Computed values

Compound & Space group & System & Theory & Remark & Result \\
\hline
Ir(111)-(2×2) with 0.25 ML of O in fcc sites & - & F atom (bonded to Ir of the surface) of intact adsorbed ClF3, adsorbed at a surface density of 0.98 × 10¹⁴ per cm² & RPBE ΔSCF on r2SCAN+rVV10 geometries & not checked against measurements; partly dissociated, with a bond stretched by over 18%; at best metastable, as a reacted form is lower & F 1s BE shift (adsorbate-free surface's work function added, ref. Cl-bound F in ClF$_{3}$ gas, 1.71 Å from its non-H neighbor) -4.14 eV \\
gas-phase reaction BCl2(OPh) → BCl2 + OPh & - & - & a collision-limit estimate on CCSD(T)//PBE0-D3(BJ) & not checked against measurements & log10 of the upper limit to the high-pressure-limit rate constant (s⁻¹) at 200 °C -33.8; log10 of the upper limit to the high-pressure-limit rate constant (s⁻¹) at 300 °C -24.5; log10 of the upper limit to the high-pressure-limit rate constant (s⁻¹) at 400 °C -17.9 \\
amorphous Al2O3 with 7.2 OH per nm² & - & reaction O-H* + MoO2Br2 → O-MoO2Br* + HBr at a full inhibitor layer of (dimethylamino)trimethylsilane (bound by SiMe3(NMe2) + H* → SiC3H9* + C2H7N; 2.7 per nm²), less one molecule per cell,, 1.11 nm² cell, gas at 10 Pa & transition-state theory on rev-vdW-DF2//r2SCAN+rVV10 & not checked against measurements; one patch of a glass that a learned potential made; the slab has a lower form; with estimated vibrations & lg(r$_{net}$ / s⁻¹) per site, competing pathways excluded, T = 250 °C 4.1; lg(r$_{net}$ / s⁻¹) per site, competing pathways excluded, T = 400 °C 3.8; lg(r$_{net}$ / s⁻¹) per site, competing pathways excluded, T = 550 °C 3.3 \\
α-quartz SiO$_{2}$ & P3$_{2}$21, No. 154 & Sn-O pair (Sn$_{\mathrm{Si}}$–O$_{\mathrm{i}}$), charge +1, spin 1/2, about C1 symmetry, nucleus: Si with 4 O at 1.59 to 1.62 Å, 5.17 Å from the atom with the most spin & DD-PBE0 on HSE06 geometries & - & spin-up minus spin-down electron count in the atom's Voronoi cell 0.000 electrons \\
cleavage of chlorine from surface-bound SiH$_{2}$Cl, with SiH$_{2}$ and Cl both staying adsorbed, on Mo$_{3}$Si(110) terminated by silicon & - & - & rev-vdW-DF2 & - & length of the breaking Si-Cl bond in the transition state 2.54 Å; ν$_{imag}$ of the transition state (magnitude, slab frozen) 53 cm^-1; net charge on the adsorbate at the saddle point (Bader partitioning) -0.64 e; ZPE correction to E$_{a}$,fwd -0.02 eV \\
WC (tungsten carbide) & P$\bar{6}$m2, No. 187 & Mn incorporated on the W sublattice (MnW) & r2SCAN & not checked against measurements & solution energy of Mn relative to bulk Mn and bulk W 1.59 eV \\
substrate-free TiO$_{2}$ film (tetragonal rutile, P42/mnm) with (110) orientation and 4 layers of cations & - & cell: 2×1, cell area: 38 Å², H$_{2}$O uptake: 1 per face per cell & one-shot HSE06 on r2SCAN+rVV10 orbitals and geometries & not checked against measurements; these methods wrongly put other TiO2 phases below rutile & excess energy over bulk rutile (space group P42/mnm) and isolated H$_{2}$O at 0 K 54.5 meV per cation \\
aqueous-phase hydrolysis of the Si-O linkage by water in the Si(OH)$_{3}$-OSiH$_{3}$ cluster representing SiO$_{2}$ & - & associative pathway in pure water, 2 extra explicit H2O & DLPNO-CCSD(T)/CBS//B3LYP-D4 plus ωB97M-V/SMD solvation & this method missed its lab check & G$_{rel}$ of the reactant complex (RC) at 25 °C, with the infinitely separated reactants set to zero 15.7 kJ mol⁻¹; ΔG$_{TS1}$ relative to the sum of the isolated reactants (Si–O bond making, T = 25 °C) 60.9 kJ mol⁻¹; G$_{rel}$ of the intermediate (adduct, 25 °C, separated reactants as reference) 59.8 kJ mol⁻¹; Gibbs energy change from the separated reactants to transition state 2 (Si–O bond scission accompanied by 3 hydrogen transfers) at 25 °C 107.0 kJ mol⁻¹; ΔG of the product complex vs. separated reactants (25 °C) 33.2 kJ mol⁻¹ \\
Ta(NH)Cl$_{4}$* → TaCl$_{4}$* + NH* on the N-terminated ε-TaN(10$\bar{1}$1) surface & - & - & RPBE//rev-vdW-DF2 & this method puts whole depositions too far uphill; a bond is so stretched that an adsorbate may be little more than its pieces & reaction energy relative to isolated adsorbed species, without coadsorbate interactions -0.59 eV \\
an O vacancy holding one H in amorphous InGaZnO4 of low density (5.53 g/cm³) & - & mean over sites & HISS & a learned potential made the glass; not checked against measurements & reaction energy per H atom for vacancy filling by H$_{2}$ gas (negative if favourable), vacancy charge 0 empty and +1 filled, E$_{F}$ at the conduction band minimum -0.02 eV; reaction energy per H atom for vacancy filling by H$_{2}$ gas (negative if favourable), vacancy charge +2 empty and +1 filled, E$_{F}$ at the conduction band minimum -1.07 eV \\
defective SrTiO$_{3}$ in the perovskite structure with 1 O vacancy and 1 Ti-site Mg per 8 f.u. & - & lowest-energy config. found, stress = 0, SG P1, pseudocubic a ≤ b ≤ c & PBEsol on r2SCAN+rVV10 geometries & not checked against measurements; its symmetry isn't settled & mean Born effective charge Z*$_{aa}$ of Sr 2.61 e; mean Born effective charge Z*$_{bb}$ of Sr 2.48 e; average Born effective charge of Sr along the c axis 2.49 e; mean Born effective charge Z*$_{aa}$ of Ti 6.52 e; mean Born effective charge Z*$_{bb}$ of Ti 6.65 e; average Born effective charge of Ti along the c axis 6.68 e \\
perovskite (BaTiO$_{3}$)_8 containing 4 substitutional Zr at Ti positions & - & one quasi-random cell, stress-free, space group Cc & r2SCAN+rVV10 & not checked against measurements & average Ba bond length 2.900 Å; min. Ba bond length 2.811 Å; effective co-ordination number of barium 11.9; maximum Ba displacement from the ideal position 0.10 Å; average Ti bond length 1.944 Å; min. Ti bond length 1.825 Å \\